[HSE] 4H-SiC, tungsten incorporated on the silicon sublattice (W_Si), 4H polytype, charge 0, spin 1, on the quasi-cubic site of Si, about C3v symmetry, nucleus: Si with 4 C at 1.87 to 1.89 Å, 3.13 Å from the atom with the most spin, mean of 6 alike (remark: the isotropic part lacks core polarization): principal ²⁹Si hyperfine value (smallest in size) = -26.3 MHz, principal ²⁹Si hyperfine value (middle in size) = -26.5 MHz, principal ²⁹Si hyperfine value (largest in size) = -31.3 MHz
[HSE] alpha-quartz SiO2, fluorine–arsenic defect pair (F_O–As_Si), charge +1, spin 1/2, about C1 symmetry, nucleus: Si with 4 O at 1.59 to 1.67 Å, 3.02 Å from the atom with the most spin (remark: this charge is never the stable one; the isotropic part lacks core polarization): principal ²⁹Si hyperfine value (smallest in size) = 4.81 MHz, principal ²⁹Si hyperfine value (middle in size) = 5.19 MHz, principal ²⁹Si hyperfine value (largest in size) = 5.94 MHz
[HSE] Si-I, fluorine–gold defect pair (F_i–Au_Si), charge 0, spin 1, about Cs symmetry, nucleus: Si with 4 Si at 2.35 to 2.37 Å, 3.83 Å from the atom with the most spin, mean of 2 alike (remark: the ground state is unsure; the isotropic part lacks core polarization): principal ²⁹Si hyperfine value (smallest in size) = -10.3 MHz, principal ²⁹Si hyperfine value (middle in size) = -10.5 MHz, principal ²⁹Si hyperfine value (largest in size) = -11.3 MHz
[HSE] beta-Si3N4, oxygen–hydrogen defect pair (O_i–H_i), charge 0, spin 1/2, about C1 symmetry, nucleus: Si with 4 N at 1.73 to 1.74 Å, 2.96 Å from the atom with the most spin (remark: this charge is never the stable one; the isotropic part lacks core polarization): principal ²⁹Si hyperfine value (smallest in size) = -1.57 MHz, principal ²⁹Si hyperfine value (middle in size) = -1.58 MHz, principal ²⁹Si hyperfine value (largest in size) = -2.98 MHz
[HSE] zinc-blende SiGe (F-43m), vacancy of Ge, an ordered alloy, charge -2, spin 1, about D2d symmetry, nucleus: Si with 3 Ge at 2.43 to 2.50 Å, with the most spin, mean of 4 alike (remark: a lower, rearranged state exists; the state is in doubt; the isotropic part lacks core polarization): principal ²⁹Si hyperfine value (smallest in size) = -222 MHz, principal ²⁹Si hyperfine value (middle in size) = -224 MHz, principal ²⁹Si hyperfine value (largest in size) = -251 MHz